Computed values

According to r2SCAN+U, Rb<sub>3</sub>Ni<sub>2</sub>F<sub>8</sub> in No. 51 has a maximum atomic magnetic moment μ<sub>max</sub> of 1.70 μB, a magnetisation μ<sub>0M</sub> of 0.00 T and an energy advantage of parallel spin alignment over the best alternative arrangement of -47 meV per magnetic atom.